First-principles data

r2SCAN predicts that Pt₃NaO₆ in Cmmm has a shear elastic modulus of 72 GPa and a Young modulus of 191 GPa. AMSET without the carriers' screening of phonons (r2SCAN's bands fitted to HSE06's, with spin-orbit coupling) predicts that Mg3Sb2 in P-3m1 (temperature: 900, bands: hse06, carriers: holes, doping: 19) has an AMSET hole drift mobility at T = 900 K of 18 cm²/Vs, an AMSET-calculated p-type mobility at 900 K along the axis with the second-highest mobility of 8 cm²/Vs, a relative contribution of polar optical phonons to hole scattering in the pure crystal at 900 K of 95 %, a 1/τ_POP (holes, pure crystal, 900 K) of 225.8 per ps, an AMSET-calculated mobility at 900 K for a hole concentration of 10¹⁹ cm⁻³ of 17 cm²/Vs and a hole conductivity σp from AMSET (10¹⁹ holes/cm³, 900 K) of 34 S/cm. HSE06 predicts that AgCuSc2Te4 in P3m1 has a ΔHf of -0.99 eV per atom. r2SCAN gives NbCsO₃ in P2₁/c a magnetic moment of 0.00 Bohr magnetons per atom. r2SCAN predicts that Mn2Mo3O8 in P63mc (temperature: 300) has a fractional four-phonon contribution to the inverse lifetime of heat-carrying phonons at 300 K from Boltzmann transport theory at the r2SCAN level of 2.8 % and a κ-weighted median phonon MFP (r2SCAN, BTE, 300 K) of 70.6 nm. r2SCAN+rVV10 gives SbSiTe₃ in R-3 a ρ_calc of 5.46 g cm⁻³, a decomposition energy (negative if stable) of -25 meV/atom and a cohesive energy Ec of 3.16 eV per atom. r2SCAN gives Ag₇Y₂O₂IBr₇Cl in I4mm a bulk modulus B of 41 GPa. r2SCAN's bands fitted to HSE06's (with spin-orbit coupling) predicts that Sb₂Te₃ in Pnma (temperature: 600, bands: hse06, carriers: electrons, doping: 19) has an input bandgap (HSE06+SOC) of 0.45 eV.